DFT results

crystal & space group & theory & result \\
\hline
rhombohedral Pb2TiPoO6 & #160 & HSE06 & electronic dielectric constant 5.63; lowest optical phonon frequency at Γ 25 cm^-1; highest zone-centre phonon wavenumber with the longitudinal-optical (LO) correction 772 cm^-1 \\
rhombohedral La6Cu7ScO14 & #148 & r2SCAN & bulk modulus B0 112 GPa \\